Computed values

We ran r²SCAN+D3(BJ) on C₅H₁₃Cl₃N₂Cd (P2₁) (on the lattice of C5H13Cl3N2Zn) and found that its electron effective mass m* is 1.38 m_0.